First-principles data

PBEsol (partly with r2SCAN force constants) + T-matrix and Boltzmann transport run on ZnInGaO4 [R3m], Sr on In's site, ordered model, charge -1, no free-carrier scattering, 1e20 defects/cm³, averaged over directions (remark: the same calculation in r2SCAN missed its lab check on dopants that give free carriers; the defect's scattering is probably a little low; the real, disordered material conducts heat much less well) finished: lattice thermal conductivity at 300 K (free paths limited by boundaries to 20 nm) = 5.25 W/(m K), lattice thermal conductivity at 300 K (free paths limited by boundaries to 100 nm) = 9.22 W/(m K), lattice thermal conductivity at 300 K (free paths limited by boundaries to 1000 nm) = 15.3 W/(m K)
r2SCAN + T-matrix and Boltzmann transport run on monoclinic Ga₂O₃, P interstitial, charge +5, no free-carrier scattering, 1e20 defects/cm³, averaged over directions (remark: this method missed its lab check on dopants that give free carriers; the defect's scattering is probably a little low; rough, as a distortion around the defect is nearly unstable) finished: lattice thermal conductivity at 300 K (free paths limited by boundaries to 20 nm) = 3.90 W/(m K), lattice thermal conductivity at 300 K (free paths limited by boundaries to 100 nm) = 5.21 W/(m K), lattice thermal conductivity at 300 K (free paths limited by boundaries to 1000 nm) = 6.81 W/(m K)
HSE06 (partly with r2SCAN force constants) + T-matrix and Boltzmann transport run on 4H-SiC, Li-for-C substitution, 4H polytype, quasi-cubic (k) C site, charge +1, Li relaxed off the site, like an interstitial beside a vacancy, no free-carrier scattering, 1e20 defects/cm³ (remark: the same calculation in r2SCAN missed its lab check on dopants that give free carriers; the defect's scattering is probably a little low; from a small supercell, whose images affect the defect strongly) finished: lattice thermal conductivity at 300 K (perpendicular to c) = 156 W/(m K), lattice thermal conductivity at 300 K (along c) = 142 W/(m K)
r2SCAN + T-matrix and Boltzmann transport run on AlSb, La-for-Al substitution, neutral, La relaxed off the site, like an interstitial beside a vacancy (remark: this method missed its lab check; rough, as an atom is too loosely held to be harmonic) finished: lattice thermal conductivity at 300 K (1e17 defects/cm³) = 62.1 W/(m K), lattice thermal conductivity at 300 K (1e18 defects/cm³) = 57.3 W/(m K), lattice thermal conductivity at 300 K (1e19 defects/cm³) = 37.9 W/(m K), lattice thermal conductivity at 300 K (1e20 defects/cm³) = 13.5 W/(m K), lattice thermal conductivity at 300 K (1e21 defects/cm³) = 4.46 W/(m K)
r2SCAN + T-matrix and Boltzmann transport run on C [Fd-3m], interstitial Cu, neutral, 1 unpaired electron, 1e20 defects/cm³ (remark: this method missed its lab check; leaves out scattering by the defect's spin or reorientation; rough, as its electronic state depends on the k-points; rough, as an atom is too loosely held to be harmonic; the force constants are rough) finished: lattice thermal conductivity at 300 K (with only the defect's force-constant change, as if it had no mass) = 470 W/(m K)
PBEsol (partly with r2SCAN force constants) + T-matrix and Boltzmann transport run on ZnO, Au-for-Zn substitution, charge +1, Au relaxed off the site, no free-carrier scattering, 1e20 defects/cm³, averaged over directions (remark: the same calculation in r2SCAN missed its lab check on dopants that give free carriers; sensitive to a small gap between the defect's levels) finished: lattice thermal conductivity at 300 K (with only the defect's mass change) = 29.5 W/(m K)
HSE06 (partly with r2SCAN force constants) + T-matrix and Boltzmann transport run on zinc-blende GaAs [F-43m], interstitial Au, charge +1, no free-carrier scattering, 1e20 defects/cm³ (remark: the same calculation in r2SCAN missed its lab check on dopants that give free carriers; the defect's scattering is probably a little low; rough, as an atom is too loosely held to be harmonic) finished: lattice thermal conductivity at 300 K (with only the defect's force-constant change, as if it had no mass) = 21.2 W/(m K)
PBEsol (partly with r2SCAN force constants) + T-matrix and Boltzmann transport run on Ge, substitutional Cr impurity, neutral, 2 unpaired electrons (remark: the same calculation in r2SCAN missed its lab check; leaves out scattering by the defect's spin or reorientation; from a small supercell, whose images affect the defect strongly; the host's gap nearly or wholly closes in this functional; sensitive to a small gap between the defect's levels) finished: lattice thermal conductivity at 300 K (1e17 defects/cm³) = 49.8 W/(m K), lattice thermal conductivity at 300 K (1e18 defects/cm³) = 49.2 W/(m K), lattice thermal conductivity at 300 K (1e19 defects/cm³) = 44.6 W/(m K), lattice thermal conductivity at 300 K (1e20 defects/cm³) = 30.1 W/(m K), lattice thermal conductivity at 300 K (1e21 defects/cm³) = 13.4 W/(m K)